melt-quenched amorphous InGaZnO4 (quench rate 270 K/ps), In atom (with a share of the trapped electrons; neighbours O at 2.26, 2.41, 2.52 and 2.54 Å; nearest metal In at 3.18 Å; 2.66 Å from the defect) at interstitial H (charge -1; as a hydroxyl; nearest metals Zn at 2.6 Å, In at 2.7 Å, In at 2.7 Å, In at 2.7 Å and In at 2.9 Å) by LAK on r2SCAN geometries (remark: such values missed their lab check, which had only other elements; a learned potential made the glass; it may ionize in a larger cell; metals trap two of the electrons, and in HSE06 such forms are almost never as stable as charge +1) -> quadrupole coupling constant C_Q of ¹¹⁵In -203 MHz, ηQ 0.38